rev-vdW-DF2 predicts that the reaction Ru(C2H5)Cp(CO)2* → Ru(CH3CH)Cp(CO)2* + H* on Ru(0001) precovered with 10.1 O per nm² (supercell area of 1.59 nm²) (remark: this method missed its lab check on clean surfaces' barriers; the barrier may be too high, as the path starts above the reactants' lowest state; any barrier to entering the layer is left out) has a transition-state energy relative to the gas-phase reactant of 0.02 eV.